Simulation summary

formula & space group & system & functional & remark & electronic density of states near the Fermi level (within about 0.4 eV) [states/eV per atom] \\
\hline
1T-HfTe2 & P-3m1 & - & HSE06+D3(BJ) & - & 0.168 \\
CaMo$_6$S$_8$ & #148 & Te$_\text{S}$ center (next to 1 Ca and 3 Mo), 1/16 substitution & HSE06 & doubtful: the average over energy may be far from the value at the Fermi level itself, and can even change the other way & 0.208 \\